{"formula": "CoRh5", "sg": "P-3m1, No. 164", "case": "(0001) biaxial strain, ε = -0.5%", "xc": "BEEF-vdW", "magnetic moment per atom [μB/atom]": 0.33}
{"formula": "Fe3Co13", "sg": "Amm2, No. 38", "xc": "PBEsol", "magnetic moment per atom [μB/atom]": 1.76}
{"formula": "Ca4N2Se", "sg": "Cmcm, No. 63", "xc": "HSE06", "calculated E_g^dir [eV]": 1.916}
{"formula": "Na3LuCl6", "sg": "R3", "xc": "r²SCAN0", "calculated E_g^dir [eV]": 7.954}
{"formula": "TiNb8", "sg": "I4/mmm, No. 139", "case": "-3.6% (100) biaxial strain, out-of-plane dimension fixed", "xc": "PBEsol", "density of states within about 0.2 eV of the Fermi energy [states/eV per atom]": 1.445, "E_strain [meV/atom]": 59.08, "half-trace of the in-plane stress tensor (compression negative) [GPa]": -16.46}
{"formula": "Rb2TeSeS4", "sg": "P1", "case": "+1.2% uniaxial strain along [001]", "xc": "HSE06", "remark": "doubtful", "harmonic average of the effective mass of holes over crystal directions [m0]": 1.653}
{"formula": "V5Te4", "sg": "I4/m, No. 87", "case": "sheared by +1.5% between the [001] and [110] axes", "xc": "PBEsol", "magnetic moment per atom [μB/atom]": 0.05}
{"formula": "SnMgCl6", "sg": "P312, No. 149", "xc": "HSE06", "calculated energy band gap [eV]": 3.23}
{"formula": "Pt2PdSrO6", "sg": "Cmmm, No. 65", "xc": "PBEsol", "remark": "without LO-TO splitting", "highest-frequency Γ mode without LO–TO splitting [cm^-1]": 665}
{"formula": "Ruddlesden–Popper NiK2F4", "xc": "PBEsol", "remark": "not the ground state", "maximum site-projected spin moment [μB]": 1.698, "measured": "ordered moment 2 μB (NiK2F4 type, for Ni)"}
{"formula": "Rh3YSi2", "sg": "P6/mmm, No. 191", "xc": "PBEsol", "ΔE_f [eV/atom]": -1.05}
{"formula": "9R-BaGeO3", "xc": "rigid-ion Morse (force field)", "incompressibility [GPa]": 132}
{"formula": "CrPt2In", "sg": "P4/mmm", "case": "+1.2% biaxial strain in the (001) plane", "xc": "LDA", "calculated energy band gap [eV]": 0.00}
{"formula": "ordered Hg0.5Cd0.5Se0.5Te0.5", "sg": "P-4m2, No. 115", "xc": "PET-OMat-S (machine-learned potential)", "ΔE_f [eV/atom]": -0.35}
{"formula": "Ga2Zn6Ag3BO12", "sg": "I222, No. 23", "case": "(010) biaxial strain, ε = +0.75%", "xc": "PBEsol", "E_strain [meV/atom]": 0.431, "half-trace of the in-plane stress tensor (compression negative) [GPa]": 0.768}
{"formula": "C4O2Te4", "sg": "P21/c", "xc": "B3LYP", "calculated E_g^dir [eV]": 2.743}
{"formula": "ordered Cd0.5Zn0.5Se0.75Te0.25", "sg": "C2, No. 5", "xc": "PBE0", "calculated energy band gap [eV]": 2.41}
{"formula": "Fe2BC3", "sg": "Fmm2, No. 42", "xc": "r2SCAN", "density of states within about 0.4 eV of the Fermi energy [states/eV per atom]": 0.334, "DOS spin polarization near E_F [%]": -55.14, "maximum site-projected spin moment [μB]": 2.766}
{"formula": "Al3Ga2InAs6", "sg": "P3m1, No. 156", "case": "uniaxial [11-20] strain of +0.8%", "xc": "r2SCAN", "mean atomic volume [Å³/atom]": 23.8}
{"formula": "Ba4AsTe3", "sg": "Pm-3m", "case": "on the lattice of Ba4AsSe3", "xc": "PET-MAD-S 1.6 (machine-learned potential)", "incompressibility [GPa]": 54}
{"formula": "Hf2ScLiO6", "sg": "R3, No. 146", "case": "in the unit cell of LiScPb2O6", "xc": "PBEsol", "calculated E_g^dir [eV]": 4.594}
{"formula": "Ti2LaNaO6", "sg": "R3, No. 146", "xc": "PBEsol+U", "harmonic average of the effective mass of holes over crystal directions [m0]": 2.467}
{"formula": "Ga2NiRu3", "sg": "P-3m1, No. 164", "xc": "BEEF-vdW", "mean atomic volume [Å³/atom]": 13.5}
{"formula": "ZrNbO4", "sg": "R-3m", "case": "+1% uniaxial strain along [0001]", "xc": "r2SCAN", "average transverse strain [%]": -0.408}